First-principles data

When a Ga atom (bonded to 4 O; 3.58 Å from the defect) at interstitial H (charge +1; as a hydroxyl; nearest metals Ga at 2.4 Å, Ga at 2.5 Å, Ga at 2.7 Å, Ga at 3.0 Å and Ga at 3.5 Å) in am-Ga2O3 is calculated with r2SCAN (remark: such values missed their lab check; a learned potential made the glass; includes a lasting rearrangement of the glass), the ⁷¹Ga QCC (C_Q) is 15.4 MHz and the asymmetry parameter η of the electric field gradient tensor is 0.54.